Calculated properties

Li3AgH4S4 (P2) / HSEsol / directionally averaged hole effective mass (harmonic mean): 0.956 m₀
BaSr2TeS2 (Cc) / DFT (PBEsol) / directionally averaged hole effective mass (harmonic mean): 0.481 m₀